Computed values

Formula & Case & Theory & Remark & Shortest Ge-Se distance (Ge with 5 neighbors) [Å] & Longest Ge-Se distance (Ge with 5 neighbors) [Å] \\
\hline
two-dimensional GeSe monolayer with the SnS-type lattice & at +1% biaxial strain, relaxed from a polar start & r²SCAN+rVV10 & not checked against measurements & 2.52 & 3.50 \\